- am-Ga$_2$O$_3$, Ga atom (neighbours O at 1.85, 1.85 and 1.89 Å; nearest metal Ga at 2.82 Å; 1.41 Å from the defect) with the most spin in its sphere at an O vacancy with one H 2.9 Å away (charge 0; as H on metal; the missing O was bonded to 3 Ga; the metals nearest to the vacant site are Ga at 1.4 Å, Ga at 1.8 Å, Ga at 2.6 Å, Ga at 3.4 Å and Ga at 3.5 Å): HSE06 on r²SCAN geometries (remark: a learned potential made the glass; this form is never the stable one in HSE06) s-like net spin within the atom's PAW radius 0.115 electrons, on-site p spin magnetisation within the PAW radius 0.111 electrons, l = 2 spin population in the atom's PAW augmentation sphere 0.011 electrons
- am-InGaZnO$_4$, O atom (neighbours Ga at 1.84 Å (which has 4 O), Ga at 1.87 Å (3 O), Zn at 1.94 Å (5 O); 3.18 Å from the defect) at an O vacancy holding one H (charge 0; as H on metal; the missing O was bonded to 1 Ga and 3 Zn; nearest metals Zn at 1.7 Å, Zn at 1.9 Å, Ga at 2.1 Å, Zn at 2.2 Å and In at 3.4 Å): LAK on r²SCAN geometries (remark: a learned potential made the glass; it may ionize in a larger cell; this form is never the stable one in HSE06) s-like net spin within the atom's PAW radius 0.005 electrons, on-site p spin magnetisation within the PAW radius 0.062 electrons